DFT results

We ran DD-r2SCAN on a substitutional Sb atom neighboring a substitutional P atom in Ge (ground-state configuration in each charge state) (remark: the pair may not be bound) and found that its relaxation volume ΔV_rel of the +2 charge state, Fermi energy at the valence band edge is 11.3 Å³, its defect relaxation volume in charge state +2 at E_F = E_CBM is 26.8 Å³, its sensitivity of the defect formation energy to biaxial tensile strain in the (001) plane, charge state +2, electron chemical potential at the VBM is -68 meV/% and its ∂E_form/∂ε for [110] uniaxial loading with free lateral relaxation, tensile strain positive, charge +2, Fermi energy at the VBM is -33 meV/%.